monoclinic MoSb2 [No. 12] by r²SCAN => mean Bader charge (Mo) 0.34 e, mean Bader charge (Sb) -0.17 e
Mg2Pd4AuTe [R-3m] by r²SCAN => mean Bader charge (Mg) 1.61 e, mean Bader charge (Pd) -0.64 e, mean Bader charge (Au) -0.61 e, mean Bader charge (Te) -0.05 e
LaPd5P [P4/mmm] by r²SCAN => mean Bader charge (La) 1.48 e, mean Bader charge (Pd) -0.29 e, mean Bader charge (P) -0.05 e
orthorhombic YRhIn4 [No. 63] by r²SCAN => mean Bader charge (Y) 1.63 e, mean Bader charge (Rh) -1.21 e, mean Bader charge (In) -0.11 e
Nb2WCo9 [P4/mmm] by r²SCAN => mean Bader charge (Nb) 1.21 e, mean Bader charge (W) 0.74 e, mean Bader charge (Co) -0.35 e
Na2In [C2221] by r²SCAN => mean Bader charge (Na) 0.72 e, mean Bader charge (In) -1.45 e
C10H22Br2N2 [C2/c] by r²SCAN+rVV10 => mean Bader charge (C) 0.12 e, mean Bader charge (H) 0.11 e, mean Bader charge (N) -1.11 e, mean Bader charge (Br) -0.73 e
tetragonal CeZnSbN [No. 129] by r²SCAN => mean Bader charge (Ce) 1.94 e, mean Bader charge (Zn) 0.32 e, mean Bader charge (Sb) -0.80 e, mean Bader charge (N) -1.46 e
monoclinic NbSbO4 [No. 8] by r²SCAN => mean Bader charge (Nb) 2.84 e, mean Bader charge (Sb) 2.02 e, mean Bader charge (O) -1.21 e
monoclinic K2Tl2SnBr6 [No. 12] by r²SCAN+rVV10 => mean Bader charge (K) 0.84 e, mean Bader charge (Tl) 0.68 e, mean Bader charge (Sn) 1.19 e, mean Bader charge (Br) -0.70 e
orthorhombic PbYbCuSe3 [No. 63] by r²SCAN => mean Bader charge (Pb) 1.06 e, mean Bader charge (Yb) 1.70 e, mean Bader charge (Cu) 0.34 e, mean Bader charge (Se) -1.03 e
tetragonal Ca2Rh5AlSi2 [No. 127] by r²SCAN => mean Bader charge (Ca) 1.34 e, mean Bader charge (Rh) -1.15 e, mean Bader charge (Al) 1.52 e, mean Bader charge (Si) 0.77 e